When LuIrCoIn in Imm2 is calculated with PBEsol+DMFT, the maximum long-time d-shell magnetic moment in the paramagnetic phase is 0.370 μB, the max. d-shell μ_inst is 1.490 μB and the effective mass enhancement is 1.777.

We ran PBEsol+DMFT on baddeleyite-type TiO2 in P21/c (+1.5% biaxial strain in the (001) plane) and found that its maximum long-time d-shell magnetic moment in the paramagnetic phase is 0.016 μB and its max. d-shell μ_inst is 1.162 μB.

We ran PBEsol+DMFT on AsCuMn in P4/nmm (-2% biaxial strain in the (001) plane) (remark: not the ground state) and found that its maximum long-time d-shell magnetic moment in the paramagnetic phase is 2.685 μB and its max. d-shell μ_inst is 3.044 μB.

We ran PBEsol+DMFT on BGaHfTi2 in P4/mmm and found that its maximum long-time d-shell magnetic moment in the paramagnetic phase is 0.164 μB, its max. d-shell μ_inst is 1.594 μB and its effective mass enhancement is 1.177.